Simulation summary

At the DD-PBE0 on HSE06 geometries level, a Na-for-Al substitution in wurtzite AlN (P6₃mc, hexagonal) (charge +2, spin 1, about C3v symmetry, nucleus: Al with 4 N at 1.86 to 1.89 Å, 1.89 Å from the atom with the most spin, mean of 6 alike) (remark: the ground state is unsure; may be spin-contaminated) shows a quadrupole coupling eQVzz/h of ²⁷Al of 4.77 MHz and a net spin on the atom (in its Voronoi cell) of -0.002 electrons.
According to hybrid DFT (HSE06), a Mg-for-Al substitution complexed with a Ga-for-Al substitution in theta-Al₂O₃ (charge +1, spin 1, on the Al site with 4 O at a mean 1.77 Å and the Al site with 6 O at a mean 1.93 Å, about C1 symmetry, nucleus: Al with 4 O at 1.73 to 1.83 Å, 1.83 Å from the atom with the most spin) has a quadrupole coupling eQVzz/h of ²⁷Al of 10.1 MHz, a field-gradient asymmetry η of 0.38, a net spin on the atom (in its Voronoi cell) of -0.003 electrons, a net s spin on the atom (in its PAW sphere) of -0.003 electrons, a net p spin on the atom (in its PAW sphere) of -0.005 electrons and a net d spin on the atom (in its PAW sphere) of 0.001 electrons.